DFT (PBEsol) gives the band of the Si-H stretch of SiH bonded to three Si (the lower in wavenumber of 2 such; 3 modes per cell) at the reacting site after the step Si-H* + Hf(MeCp)2Me(OMe) → Si-Hf(MeCp)2(OMe)* + CH4 on Si(100)-(2×1), with one H on each dimer atom (1.2 nm² cell) (remark: the product may have lower forms) an average bond length for the stretching mode of 1.510 Å.
r2SCAN on HSE06 geometries predicts that O$_{\mathrm{C}}$–O$_{\mathrm{C}}$ in carbon (Fd$\bar{3}$m, No. 227) (charge +1, spin 1/2, about Cs symmetry, nucleus: O with 3 C at 1.50 to 1.53 Å, part of the defect, 2.99 Å from the atom with the most spin) has a ¹⁷O NQCC of 15.6 MHz and a N↑ − N↓ in the atom's Voronoi cell of 0.003 electrons.
ωB97M-V//ωB97X-D3(BJ) gives the homogeneous gas-phase protolytic reaction between W(NH$_{2}$)$_{3}$Br$_{2}$ and NH$_{3}$ producing W(NH$_{2}$)$_{4}$Br and HBr (remark: this method missed its lab check on activation energies; the saddle lies below the separated products; strong spin-orbit coupling is left out) a 298 K activation enthalpy for the doublet channel measured from the separated-reactant asymptote of 39.9 kJ mol⁻¹.
DFT (r2SCAN) gives an O atom (bonded to 1 In and 2 Zn; 3.01 Å from the defect) at an O vacancy (charge 0; the missing O was bonded to 2 In and 2 Zn; nearest metals In at 1.7 Å, Zn at 2.1 Å, Zn at 2.4 Å, In at 2.6 Å and Zn at 3.2 Å) in amorphous indium-zinc oxide (1:2 In:Zn) (remark: such values missed their lab check; a learned potential made the glass; it may ionize in a larger cell) a NQCC C_Q for ¹⁷O of 4.78 MHz and an asymmetry parameter η of the electric field gradient tensor of 0.11.
hybrid DFT (HSE06) gives V$_{\mathrm{O}}$–Ti$_{\mathrm{Zr}}$ in m-zirconia (charge -1, spin 1/2, on the O site with 3 Zr at a mean 2.09 Å, about C1 symmetry, nucleus: O with 2 Zr at 2.03 to 2.05 Å and 1 Ti at 2.06 Å, 2.06 Å from the atom with the most spin) an oxygen-17 hyperfine interaction tensor eigenvalue closest to zero of 1.60 MHz, an intermediate-magnitude principal value of the ¹⁷O hyperfine tensor of 5.99 MHz, a ¹⁷O A-tensor eigenvalue of largest magnitude of 7.58 MHz and a core-polarization contribution to the ¹⁷O isotropic hyperfine coupling constant of -0.69 MHz.
transition-state theory on RPBE//r2SCAN+rVV10 predicts that the etch step (*N)2(*NH)SiF + HCl(g) + NH3(g) → (*N)2SiClF···*NH2 + NH3(g) (HCl adding across the Si-N back bond (to *NH), with NH3 as the proton's relay) on β-Si$_{3}$N$_{4}$(0001) with 6.0 × 10¹⁴ NH$_{2}$/cm² and 6.0 × 10¹⁴ NH/cm² (in-plane cell area of 1.50 nm²) (remark: r2SCAN+rVV10 missed its lab check on barriers; a higher saddle may lie on the way; a proton is already shared or passed in the adsorbed state; the saddle covers only a later part of the step) has a log10 of the elementary-step rate constant in s⁻¹ from the adsorbed state at T = 25 °C of -39.6, a log10 of the elementary-step rate constant in s⁻¹ from the adsorbed state at T = 250 °C of -17.2 and a log10 of the elementary-step rate constant in s⁻¹ from the adsorbed state at T = 600 °C of -5.3.
r2SCAN on r2SCAN+rVV10 geometries predicts that a Cl atom (in Cl2HOV; bonded to V; one of 2 alike) of the adsorbed product of the step O-VCl3* + H2O + H2O → O-VCl2(OH)* + HCl + H2O (earlier: VCl4 binds at O-H and loses Cl as HCl) on α-cristobalite SiO$_{2}$(101) surface with 4.9 single silanol groups per nm² (adsorption density 0.61 nm⁻²) (remark: the product may have lower forms) has a ground-state partial charge on Cl from Bader analysis of -0.51 e, a Bader charge on Cl in the core-hole state, including the charge of the hole of 0.11 e, an extra electrons in the adsorbate's Bader volumes with the core hole relative to the ground state (overestimate of charge transfer) of 0.23 and a range of initial-state Cl 2p3/2 core-level shifts among like atoms (max − min) of 0.16 eV.
r2SCAN molecular dynamics predicts that the recoil ejection of O from the surface of fluorinated anatase TiO2(101), with 5.2 terminal F and 5.2 bridging F per nm² (momentum imparted along the outward normal to O lying 1.99 Å below the uppermost atom and held to the surface by 3 O-Ti bonds, 1.16 nm² surface cell at 0 K) (remark: not checked against measurements; from the kinematics of one elastic head-on hit from behind, so not a sputtering threshold) has a He ion energy required to give the threshold recoil in a head-on elastic collision of 17.7 eV, a Ne ion energy required to give the threshold recoil in a head-on elastic collision of 11.5 eV, an Ar ion energy required to give the threshold recoil in a head-on elastic collision of 13.9 eV, a Kr ion energy required to give the threshold recoil in a head-on elastic collision of 21.1 eV, a Xe ion energy required to give the threshold recoil in a head-on elastic collision of 29.3 eV and a minimum electron kinetic energy needed to reach the recoil threshold of 76.9 keV.
hybrid DFT (HSE06) predicts that Ni$_{\mathrm{In}}$ in bixbyite indium oxide (Ia$\bar{3}$, No. 206) (site In (S$_{6}$), q = -1, 2 unpaired spins) has a Ni–O distance to the 6 nearest O neighbors of 2.14 Å and a Ni–O stretching force constant for the 6 nearest O neighbors of 0.8 eV/Å².
r2SCAN on HSE06 geometries predicts that Mg$_{\mathrm{Al}}$–Ge$_{\mathrm{Al}}$ in w-aluminum nitride (charge +1, spin 1/2, about Cs symmetry, nucleus: Mg with 4 N at 1.99 to 2.20 Å, part of the defect, 2.2 Å from the atom with the most spin) has a ²⁵Mg nuclear quadrupole coupling constant of 18.5 MHz and a N↑ − N↓ in the atom's Voronoi cell of 0.023 electrons.
LC-ωPBE predicts that a dangling bond on an As atom bonded to two Ga atoms and one In atom close to the In$_{0.5}$Ga$_{0.5}$As(110)/Al$_{2}$O$_{3}$ interface (1.0 Å into the In0.5Ga0.5As from interface 1, the upper (110) face of In0.5Ga0.5As against Al2O3, total charge 0, reaction: among the atoms of As• + HCl, a step that breaks As-Ga, Al-O, Al-O, Al-O, Al-Cl and O-H and forms As-Cl, Ga-O, Al-O, Al-H, O-Al, Al-O and Al-H) (remark: one path at one site in one model; may include a change elsewhere in the stack; the reactants have a lower arrangement; not checked against measurements) has an initial-state energy relative to the isolated neutral dangling bond and gas-phase HCl of -1.05 eV.
ωB97X-D3(BJ) gives the gas-phase oxidative addition of Si$_{2}$H$_{6}$ to IrH(PF$_{3}$)$_{3}$ to form IrH(SiH$_{3}$)$_{2}$(PF$_{3}$)$_{3}$ a ΔS‡ (298 K, 1 bar, singlet path, vs. separated reactants) of -175.8 J/(mol K) and a zero-point vibrational energy contribution to the enthalpy of activation from separated reactants along the singlet path of 5.9 kJ mol⁻¹.
HSE06 ΔSCF on r2SCAN+rVV10 geometries gives a Ga atom (in CH3Ga; bonded to C, and to 2 N and Ga of the surface) of reacted GaMe3 (split into CH3Ga (on Ga and N) and 2 × CH3 (on Ga)) on bare GaN(10-10) (coverage 1.01 per nm²) (remark: its lab check passed, but had no case like this; its calibration, in a metal, may not carry over; other products may be lower) a Ga 2p3/2 BE (vs. E$_{vac}$ of the adsorbate-free surface, one-point calibration to experiment) of 1123.16 eV.
ωB97M-V/SMD//B3LYP-D4 gives the aqueous cleavage of the Zr-O bond of Zr(OH)F2-OZr(OH)3 (a cluster model of ZrO2) by F⁻ (3 further explicit waters, etchant at 1 mol/L, a path on which the metal first binds the new group) (remark: this method missed its lab check; includes the metal's uptake of water; the metal may hold too few waters; forms with a further bridge, which can be much lower, were left out) a relative electronic energy of the product complex (separated reactants set to zero) of -162.2 kJ mol⁻¹.
PBE0-D3(BJ)/SMD//B3LYP-D4 predicts that Al(NH$_{2}$)$_{2}$(NH$_{3}$)–NHAl(NH$_{2}$)$_{2}$(NH$_{3}$) + H$_{3}$O⁺(aq) (Al–N acid hydrolysis, AlN cluster model) (with 3 extra water molecules treated explicitly, 1 mol L⁻¹ etchant, via hydrolysis) (remark: this method missed its lab check; includes the metal's uptake of water; the metal may hold too few waters; forms with a further bridge, which can be much lower, were left out) has a Gibbs energy change ΔG for forming the prereaction complex from the separated reactants at 25 °C of -347.0 kJ mol⁻¹, a Gibbs free energy of activation for Al–N bond cleavage at 25 °C relative to the separated reactants of -294.5 kJ mol⁻¹ and a ΔG$_{PC}$ relative to isolated reactants (T = 25 °C) of -349.7 kJ mol⁻¹.
binary-encounter-Bethe (BEB) theory on Hartree-Fock orbitals with an ωB97M-V threshold gives gaseous ScH(iPr)2 (name: hydridodiisopropylscandium) (remark: not checked against measurements) a total electron impact ionisation cross-section at 50 eV of 20.1 Å², a total electron impact ionisation cross-section at 70 eV of 21.0 Å², a total electron impact ionisation cross-section at 100 eV of 20.3 Å², a total electron impact ionisation cross-section at 200 eV of 15.9 Å², a total electron impact ionisation cross-section at 500 eV of 9.23 Å² and a total electron impact ionisation cross-section at 1000 eV of 5.57 Å².
DD-RSH-CAM predicts that interstitial Cu in MgZn7Se8 (F-43m) (an ordered alloy) (remark: a lower state may be missing; this method missed its lab check) has a highest stable charge state of 1 e and a lowest stable charge state of 0.00 e.
r2SCAN+rVV10 gives a surface Ti atom (bonded to 5 N, and to Si of the adsorbate; 0.1 Å below the adsorbate-free surface's top heavy atom) beside reacted SiMeCl3 (split into CH3Cl2Si (on Ti) and Cl (on Ti)) on clean (100) surface of TiN (adsorption density 0.86 nm⁻²) (remark: other products may be lower) a smallest bond length d(Ti–N) of 2.10 Å, a distance from Ti to its farthest bonded N neighbor of 2.15 Å and a r(Ti_surf–Si_ads) of 2.63 Å.
optB88-vdW//rev-vdW-DF2 gives the reaction Ti(N(CH3)2)4* → Ti(CH3NCH2)(N(CH3)2)3* + H* on Si-terminated C54-TiSi2(111) precovered with 7.7 CH3 per nm² (1.82 nm² cell) (remark: the same calculation in rev-vdW-DF2 missed its lab check on clean surfaces' barriers; the surface itself rearranges) an E$_{a}$ from the adsorbed reactant of 1.73 eV and an apparent activation barrier, referenced to the gas-phase reactant of 0.92 eV.
DFT (r2SCAN) gives O$_{\mathrm{i}}$–S$_{\mathrm{Ge}}$ in germanium-I (lowest-energy configuration for each charge state) a V$_{rel}$ (q = 0) of 16.3 Å3, a min. slope of formation energy vs. (001) biaxial tensile strain across orientational variants of the defect, charge 0 of -103 meV/%, a maximum dE_f/dε over defect orientations for biaxial tensile strain in the (001) plane, charge state 0 of -86 meV/%, a lowest slope of formation energy vs. tensile strain among defect orientations, uniaxial stress along [110], charge 0 of -139 meV/% and a rate of change of the formation energy with uniaxial-stress tensile strain along [110], q = 0, highest value over orientations of 38 meV/%.
RPBE predicts that a single P adatom on W(211) (remark: not checked against measurements) has an adatom binding energy relative to the free atom (negative = bound) of -5.540 eV.
r2SCAN+rVV10 predicts that one N atom on free-standing monolayer h-BN with a six-atom pore (one ring) whose 6 edge atoms are each terminated by one H (where it comes down on the surface) has a highest harmonic normal-mode frequency of the guest with all host atoms fixed of 697 cm^-1, a wavenumber of the guest's 2nd highest vibration in the harmonic approximation (sheet immobilised) of 510 cm^-1 and a harmonic wavenumber ν̃ of the 3rd highest guest mode (rigid sheet) of 315 cm^-1.
harmonic transition-state theory on optB88-vdW//rev-vdW-DF2 predicts that the reaction Ni(CH2CHCH2)(Cp)* → Ni(CH2CHCH2)* + (Cp)* on Si-terminated NiSi2(111) precovered with 15.6 Ni per nm² (A = 1.15 nm²) (remark: the same calculation in rev-vdW-DF2 missed its lab check on clean surfaces' barriers; close to its periodic image, so may depend on the cell's size; may be too fast, as any rise to the separated fragments isn't counted) has a log10 of the forward rate constant in s⁻¹ at 200 °C of 12.2, a log10 of the forward rate constant in s⁻¹ at 300 °C of 12.4, a log10 of the forward rate constant in s⁻¹ at 400 °C of 12.6 and a log10 of the reactive sticking coefficient at 300 °C of 0.0.
r2SCAN-D4//ωB97X-D3(BJ) gives the gas-phase dissociative electron attachment e⁻ + MgCp(NHtBu) → Mg(NHtBu)⁻ + Cp (remark: not checked against measurements) a thermochemical onset at 0 K of 2.46 eV.
HSE06 on r2SCAN geometries gives Ni diffusing by the vacancy mechanism in niobium diboride (P6/mmm, No. 191) (on the Nb sublattice, in a pair with one Nb vacancy) (remark: not checked against measurements; a hybrid on so coarse a k-mesh is unreliable in a metal; activation energies built on it missed their lab check) a migration energy in the (001) plane of 4.85 eV and a peak energy of the highest impurity–vacancy exchange step, measured from the most strongly bound impurity–vacancy pair of 4.85 eV.
PBEsol on r2SCAN geometries predicts that an additional cobalt atom in the amorphous Y$_{2}$O$_{3}$ matrix (Fermi energy at midgap) (remark: not checked against measurements; a learned potential made the glass) has a q of the most stable charge state of 1 e.
rev-vdW-DF2 gives Mo(NH3)Cp2 adsorbed on Mo/N-terminated β-Mo2N(001) (remark: an adsorbate's ring lies on the surface, and has nearly left its metal) a minimum bond length from adsorbed-species molybdenum to surface nitrogen of 1.99 Å, a minimum Mo(ads)-Mo(surf) bond distance of 2.54 Å, a minimum bond length from adsorbed-species carbon to surface molybdenum of 2.19 Å, a minimum bond length from adsorbed-species hydrogen to surface molybdenum of 2.09 Å, a maximum Mo-C bond length within the adsorbate of 2.66 Å and a longest carbon-carbon bond length in the adsorbate of 1.53 Å.
B3LYP-D4/C-PCM predicts that Si-H bond breaking of SiH(GeH$_{3}$)$_{2}$-H, modeling SiGe, through acid hydrolysis with H$_{3}$O⁺ in aqueous medium (explicit solvation by 3 extra waters, 1 molar etchant, direct channel, not via an adduct) (remark: this method missed its lab check; probably too high, as the hydronium must stay beside the bond) has a G(top) − G(bottom) at 25 °C for the two points that set the ωB97M-V barrier of 143.1 kJ mol⁻¹.
ωB97M-V/C-PCM//B3LYP-D4 gives the aqueous cleavage of the Sn-O bond of Sn(OH)2F-OSn(OH)3 (a cluster model of SnO2) by H3PO4 (3 further explicit waters, etchant at 1 mol/L, a path on which the metal first binds the new group) (remark: this method missed its lab check; rough, as its top isn't a saddle; the metal has fewer neighbors than in many solids, so may react far more easily than its film; the metal may hold too few waters; ωB97M-V's barriers on metals are below measured ones; forms with a further bridge, which can be much lower, were left out) a largest free energy barrier at 25 °C measured from the reactants or any preceding minimum of 76.6 kJ mol⁻¹ and a log10 of the Eyring rate constant per bond (s⁻¹) at 25 °C and 1 M etchant of -0.6.
RPBE//rev-vdW-DF2 predicts that CO on Mo(110) in the presence of preadsorbed acac (2.3 ligands/nm²) (1.75 nm² cell, acac: acetylacetonate) (remark: the same calculation in rev-vdW-DF2 missed its lab check on clean surfaces; the layer has a lower arrangement that the search missed) has a ΔE$_{ads}$ (negative for stable adsorption) of -1.40 eV.
HSE06 on r2SCAN geometries predicts that an O atom (bonded to 1 In and 2 Ga; 3.68 Å from the defect) at interstitial H (charge -1; as H on metal; nearest metals Ga at 1.6 Å, Zn at 1.8 Å, Ga at 2.8 Å, Ga at 2.9 Å and Ga at 3.0 Å) in non-crystalline In–Ga–Zn oxide with [In]:[Ga]:[Zn] = 1:4:1 (remark: such values missed their lab check; a learned potential made the glass; usually not the lowest form at this charge) has a NQCC C_Q for ¹⁷O of 5.91 MHz.
hybrid DFT (HSE06) gives V$_{\mathrm{P}}$–Si$_{\mathrm{Ga}}$ in zinc blende gallium phosphide (charge +1, spin 1/2, about Cs symmetry, nucleus: Ga with 4 P at 2.35 to 2.39 Å, 3.9 Å from the atom with the most spin) (remark: this charge is never the stable one; the isotropic part lacks core polarization) a smallest-magnitude principal value of the ⁶⁹Ga hyperfine tensor of 57.3 MHz, an intermediate-magnitude principal value of the ⁶⁹Ga hyperfine tensor of 58.2 MHz and a largest-magnitude principal value of the ⁶⁹Ga hyperfine tensor of 76.5 MHz.